Simulation summary

| crystal | space group | theory | volume [Å³ per atom] |
|---|---|---|---|
| La₆Bi₂As₃Te | C2/m | r²SCAN+rVV10 | 32.3 |
| calcium magnesium manganese sulfide CaMg₂MnS₄ | I4/mmm | r2SCAN | 19.0 |
| MgGa2TeSe6 | C2/c | r²SCAN+rVV10 | 24.9 |
| strontium yttrium cobalt oxide Sr₃YCoO₆ | R3̄c | r²SCAN+U | 13.7 |